{"formula": "bare RuAl(110)", "case": "surface Ru atom (bonded to 6 Al and 4 Ru, and to Br of the adsorbate; 0.1 Å above the adsorbate-free surface's top heavy atom; one of 2 alike) beside reacted HBr (split into Br (on Al and Ru) and H (on Ru)), coverage 1.00 per nm²", "xc": "r2SCAN ΔSCF on r2SCAN+rVV10 geometries", "remark": "its lab check passed, but had no case like this; other products may be lower", "Ru 3d5/2 relative binding energy (substrate line set to zero) [eV]": 0.03, "initial-state component of the Ru 3d5/2 binding energy shift with respect to the substrate line [eV]": 0.16, "core-hole screening contribution to the Ru 3d5/2 BE shift relative to the substrate signal [eV]": -0.13}